Calculated properties

With r2SCAN+D3(BJ)-ATM, we obtain for LuF$_{3}$ in Pm-3m, #221 a calculated max. energy gap near E$_{F}$ of 6.648 eV and a calculated E$_{LUMO}$ − E$_{HOMO}$ of 6.648 eV. With LDA, we obtain for Si at the Ga position (site 1 of 7) in AlGa$_{7}$P$_{8}$ in R3m, #160 (1 of 21 replaced) (remark: doubtful: a label or description may not fit the structure that was computed) a calculated max. energy gap near E$_{F}$ of 1.113 eV. Calculations on In$_{2}$BaTe$_{4}$ in P4/nbm, #125 with HSE06 yield a calculated max. energy gap near E$_{F}$ of 1.640 eV and a calculated E$_{LUMO}$ − E$_{HOMO}$ of 1.640 eV. Calculations on As at the Se position in Pb$_{5}$S$_{4}$Se in I4/m, #87 (1 of 4 replaced) with MGGAC yield a calculated max. energy gap near E$_{F}$ of 0.602 eV and a calculated E$_{LUMO}$ − E$_{HOMO}$ of 0.000 eV.